DFT results

r2SCAN+rVV10 with HSE06 band edges gives Si substituting for N in h-BN (P63/mmc, No. 194) (at the chemical potential limit most favorable to the defect) a formation energy with Fermi level in mid gap of 6.43 eV.
r2SCAN+rVV10 gives a (10-10)-oriented surface of GaGeSb (P-3m1, No. 164) (top layer half a plane of Ga, then GeSb) an outer atoms move out from slab middle (Ga) of -1.11 Å.
DFT-r2SCAN predicts that a random solid solution of Sn1−xCx (x = 0.067) (Fd-3m, No. 227) has a formation energy of 0.22 eV per atom.
DFT-r2SCAN predicts that a hole trapped by its own lattice distortion in LaSi2P6 (Cmc21, No. 36) (remark: no self-trapped carrier was found) has a trapping energy of 0.00 eV.
DFT-r2SCAN predicts that a (11-20)-oriented surface of SrGe7P12 (R-3, No. 148) (top layer Ge, then P, from the bulk band edges) has an electron affinity of 3.69 eV.
r2SCAN+rVV10 with HSE06 band edges gives a H interstitial defect in Ba2GeAs2 (P21/c, No. 14) (at the chemical potential limit most favorable to the defect) a formation energy with Fermi level at valence band top (charge +1) of 0.91 eV, a formation energy with Fermi level at valence band top (charge 0) of 1.29 eV and a formation energy with Fermi level at valence band top (charge -1) of 1.84 eV.
DFT-HSE06 predicts that a (101)-oriented surface of Cu2BeSiS4 (I-42m, No. 121) (top layer half a plane of Be, then S, from the bulk band edges) has an ionization potential of 6.37 eV.
DFT-r2SCAN predicts that the (31-1) surface of Ba2Sn3O8 (C2/m) (ending in O over O and Sn) has a tensile surface stress averaged over directions of 0.4 N/m.